DFT results

Formula  Space group  Theory  Mean density of states in a window of roughly ±0.4 eV centred on EF [states/eV per atom]
La4Sc4Ge4CN  Cmmm, No. 65  optB88-vdW  0.525
Ta2Au  P4/nmm, No. 129  r2SCAN+SOC  0.670